Crystal; Space group; Case; Method; Remark; Result
the gas-phase reaction Al(CH3CH(CH2)CH3)2Br → AlH(CH3CH(CH2)CH3)Br + CH3C(CH2)CH3; -; -; CCSD(T)//PBE0-D3(BJ); the same calculation in ωB97M-V missed its lab check; enthalpy of reaction at 298 K 108.3 kJ/mol
iridium; Fm-3m, cubic; freestanding nanowire (growth direction [110], diameter 0.45 nm), 3 atoms in one repeat length; DFT (r2SCAN); "the relaxation wasn't fully converged; magnetic here, unlike the bulk, perhaps spuriously; functionals differ widely on its moments; a lower magnetic state may have been missed"; density of states at the Fermi level 1.12 states/(eV atom)